Calculated properties

Calculations on La3TeO3 in R-3, #148 with HSE06 hybrid DFT yield a theoretical E_g of 0.31 eV.

Calculations on Sr2Pt4Si3 in I-4m2, #119 (-2% (100) biaxial strain) with r2SCAN meta-GGA yield a power reflection coefficient at 589 nm of 46.90 %, an index of refraction n for 589 nm light of 2.420, an imaginary refractive index (589 nm) of 2.556, an index of refraction n for 193 nm light of 1.492 and an imaginary refractive index (193 nm) of 1.610.

Calculations on C9H5N in P-1, #2 with HLE17 yield a theoretical minimum vertical band gap of 3.199 eV.

Calculations on TaSnSi6C4Ge4 in Amm2 with optB86b-vdW (remark: doubtful: it includes the strain energy of another functional's geometry) yield a heat of formation of 0.32 eV atom⁻¹.

With r2SCAN meta-GGA, we obtain for NaGaTe2 in Cccm, #66 (remark: doubtful) a harmonic average of the effective mass of holes over crystal directions of 0.819 m₀.

Calculations on MnFe3 in R-3m, #166 with DFT-LDA yield a net spin moment of 1.74 μB per atom.

With r2SCAN+D3(BJ), we obtain for TiVPtTe6 in Cm a theoretical density of 7.349 g/cm3, an average distance from each atom to its closest neighbor of 2.692 Å, a lattice parameter along the a axis of 14.35 Å, a lattice parameter b of 3.828 Å, a c lattice constant of 8.999 Å and an interaxial angle β in the conventional cell of 104.3 deg.

Calculations on TiZnCd2 in P4/mmm, #123 (at the lattice parameters of TiZnIn2) with LDA (VWN) yield a net spin moment of 0.00 μB per atom.

With r2SCAN meta-GGA, we obtain for V2Ir3Zn in P4/mmm, #123 (at 3 GPa) a (V − V_0)/V_0 of -1.127 %.

Calculations on C7H12Cl6N6O6 in C2, #5 with PET-OMat-S+D3(BJ) (machine-learned potential) yield a min. optical phonon freq. at Γ (imag. as negative) of 54.58 cm^-1.

With AM05, we obtain for AgLiCdSiS4 in I-4 a m_e* of 0.27 m₀.

Calculations on Ti3Pt4Bi4 in I-42m, #121 (+2% (100) biaxial strain) with DFT (PBEsol) yield a total energy per atom referenced to zero strain of 6.703 meV/atom and a direction-averaged in-plane stress σ_ip (positive for tension) of 2.433 GPa.